intermetallic La2Ag3Cu2 (C2/m) by DFT-PBEsol => density of states within about 0.4 eV of the Fermi level 0.605 states/eV per atom
iron bismuth fluoride (FeBi2F8) (C2/m), (001) surface plane, film thickness 8.8 Å by DFT-HSE06 => net magnetic moment 0.36 μB per atom
Rh6NiPt (Cmmm) by DFT-PBEsol (remark: doubtful: it relaxed to a cell whose proportions differ from the given one's by over 8%) => net magnetic moment 0.10 μB per atom
Sr2OTe (110) surface (Cmcm), film thickness 8.1 Å by r2SCAN+D3(BJ)-ATM => electron affinity 1.77 eV
ordered Sr0.75Ca0.25Rh2 (Cm), neutral vacancy on the Sr sublattice (next to 3 Ca, 12 Rh and 1 Sr), 36-atom host supercell by HSE12s (remark: doubtful: the average over energy may be far from the value at the Fermi level itself, and can even change the other way) => density of states within about 0.4 eV of the Fermi level 0.545 states/eV per atom
hafnium triselenide (HfSe3) (P2_1/m), substitutional Mg impurity at the Hf site, 1 of 8 replaced by rVV10 => lattice constant a 5.454 Å, lattice constant b 3.773 Å, lattice constant c 9.634 Å, mean distance from the doped site to its 8 nearest neighbours 2.918 Å, change in volume per atom 0.761 %
intermetallic Ta6CrRu (100) surface (I4/mmm), film thickness 6.7 Å by DFT-PBEsol => density of states within about 0.2 eV of the Fermi level 1.187 states/eV per atom
spinel ZnGa2O4 (Fd-3m), Hf substituting for Zn, 12.5% Hf by TASK => calculated widest gap near the Fermi level 4.011 eV, calculated gap between filled and empty levels 0.000 eV
intermetallic Hf3RuPd2 (110) surface (P4/mmm), film thickness 4.5 Å by DFT-HSE06 => work function 3.75 eV
Hf2Si (P-62m) by DFT-HSE06 => bulk modulus 146 GPa
ilmenite-type zinc metagermanate, substitutional Ni impurity at the Ge site, 1 of 8 replaced by DFT-r2SCAN => lattice constant a 4.956 Å, lattice constant c 13.83 Å, mean distance from the doped site to its 6 nearest neighbours 1.880 Å, change in volume per atom -0.607 %
SrPtAl2 (R-3m), (11-20) surface, 4.3 Å film by DFT-PBEsol => work function 2.63 eV
intermetallic Pt2CuAl (P4/mmm) by HISS => density of states within about 0.4 eV of the Fermi level 0.172 states/eV per atom
Ag2CuSbS4 (I-42m), substitutional Se impurity at the S site, 1 of 16 replaced by optPBE-vdW (remark: doubtful: the average over energy may be far from the value at the Fermi level itself, and can even change the other way) => density of states within about 0.4 eV of the Fermi level 0.225 states/eV per atom
intermetallic W7Mo5 (Cmmm), substitutional vanadium impurity at the W site (site 2 of 3), 1 of 14 replaced by DFT-r2SCAN => substitution energy -0.48 eV
intermetallic RhNi4 (110) surface (I4/m), film thickness 11.9 Å by DFT-HSE06 (remark: doubtful: it includes the strain energy of another functional's geometry) => surface energy 1.62 J/m²